Computed values

threefold-coordinated N adjacent to Nb in 2 nm HfO2 on 1.3 nm SiO2 / HSE06 trap levels in multiphonon rate equations with Poisson's equation / log₁₀ of the V_th drift in mV: -0.816